Simulation summary

ordered Ta$_{2}$Si$_{0.75}$Ge$_{0.25}$ (P422, tetragonal); HSE06; elastic stiffness coefficient c$_{33}$ 327.1 GPa; elastic stiffness coefficient c$_{44}$ 146.7 GPa; ν (Hill average) 0.284; v$_{L}$ (polycrystal) 5.289 km s⁻¹; polycrystalline shear wave velocity 2.902 km s⁻¹; elastic-constant Debye temperature T$_{D}$ 380.9 K
Sr$_{3}$PBr$_{3}$ (Pm-3m, cubic); HISS; calculated bandgap energy 2.58 eV
W$_{2}$IrRu (I4/mmm, tetragonal); r2SCAN; density of states N(E) averaged over approximately E$_{F}$ ± 0.2 eV 0.718 states/eV per atom; mean magnitude of the group velocity on the Fermi surface 6.222 10⁵ m/s
K$_{2}$AuP (Cmcm, orthorhombic); PBEsol (remark: without LO-TO splitting); top zone-centre optical mode 321 cm^-1
NiPTe (P3m1, trigonal); r²SCAN+rVV10; cell volume per atom 18.1 A^3/atom
ordered Ga$_{0.2}$Al$_{0.8}$P (I-4, tetragonal); r2SCAN; lowest zone-center optical phonon frequency (negative if imaginary) 144.2 cm^-1; average lattice thermal conductivity at 300 K 44.13 W/(m·K); basal-plane (⊥ c) lattice thermal conductivity at T = 300 K 44.48 W/(m·K); lattice thermal conductivity in the c direction at 300 K 43.43 W/(m·K); κ$_{l}$,avg (300 K, no isotope scattering) 45.14 W/(m·K)
Cu$_{4}$SnPbSe$_{6}$ (Cm, monoclinic); LDA; density of states N(E) averaged over approximately E$_{F}$ ± 0.4 eV 0.389 states/eV per atom
AgAuZnCl4 (I-4); PET-OMAD-S (machine-learned potential); cell volume per atom 24.7 A^3/atom
Ni$_{7}$Al (I4/mmm, tetragonal), biaxially strained by -0.75% in the (100) plane; PET-OMat-S (machine-learned potential); lowest zone-center optical phonon frequency (negative if imaginary) 150.3 cm^-1
Ag$_{2}$HgPbS$_{2}$TeSe (P1, triclinic); r2SCAN; ρ$_{calc}$ 6.544 g/cm3; average distance from each atom to its closest neighbor 2.584 Å; cell parameter a 6.042 Å; cell length b 6.102 Å; c-axis length 7.472 Å; mean bond length between the Pb site and its 4 nearest neighbours 2.682 Å
Ba4SeTe3 (Pmmm), at 1.5 GPa; LDA; cell volume per atom 37.6 A^3/atom
Ca$_{3}$Cd$_{2}$Cu$_{2}$As$_{4}$ (P-3m1, trigonal), biaxially strained by -0.75% in the (11-20) plane; HSE06; cell volume per atom 21.7 A^3/atom
LaNi$_{4}$Zn$_{2}$ (I4/mmm, tetragonal); PET-OMat-S (machine-learned potential); formation enthalpy -0.26 eV atom⁻¹
SrCuCl$_{4}$ (I4/mcm, tetragonal); PBEsol+SOC (remark: not the ground state); largest on-site spin moment 0.487 μ_B; maximum absolute local orbital moment 0.026 μ_B
In$_{4}$LaY (F-43m, cubic); HSE06; density of states N(E) averaged over approximately E$_{F}$ ± 0.2 eV 0.351 states/eV per atom; modulus of rigidity (Hill average) 31.30 GPa; Young's modulus E in the Hill approximation 80.37 GPa; elastic stiffness coefficient c$_{11}$ 112.7 GPa; elastic stiffness coefficient c$_{12}$ 36.60 GPa; elastic stiffness coefficient c$_{44}$ 27.45 GPa
Y$_{2}$ScIn$_{2}$ (Immm, orthorhombic); PBEsol; resistivity ρ at 300 K 69.5 μΩ-cm
Cd$_{4}$SeS$_{2}$Te (Cm, monoclinic); PET-OMat-S (machine-learned potential); cell volume per atom 29.5 A^3/atom
CaHOF (R3m, rhombohedral), biaxially strained by -0.8% in the (0001) plane; optB88-vdW; cell volume per atom 13.7 A^3/atom
MgAg$_{2}$SnS$_{4}$ (I-42m, tetragonal), in the unit cell of MgAg$_{2}$SnSe$_{4}$; HSE06; calculated E$_{g}$ (direct) 1.505 eV
ZrTiVS$_{6}$ (P3m1, trigonal), in the unit cell of ZrTiSnS$_{6}$; LDA; density of states N(E) averaged over approximately E$_{F}$ ± 0.2 eV 0.350 states/eV per atom; near-E$_{F}$ spin polarization 80.21 %; largest on-site spin moment 1.098 μ_B
Cs$_{2}$SeI$_{4}$ (I4/mmm, tetragonal), biaxially strained by +3% in the (001) plane; PBEsol; cell volume per atom 51.1 A^3/atom
CaMnRhP$_{2}$ (I-4m2, tetragonal), uniaxial [100] strain of -0.5%; HSE06; density of states N(E) averaged over approximately E$_{F}$ ± 0.2 eV 0.259 states/eV per atom; total energy per atom referenced to zero strain 0.298 meV per atom; tension-positive uniaxial stress -1.328 GPa
In$_{3}$AlN$_{3}$Sb (R3m, rhombohedral); SCAN; density of states N(E) averaged over approximately E$_{F}$ ± 0.2 eV 0.148 states/eV per atom
Nb$_{5}$Al (Cmmm, orthorhombic); PET-OMat-S (machine-learned potential); formation enthalpy -0.11 eV atom⁻¹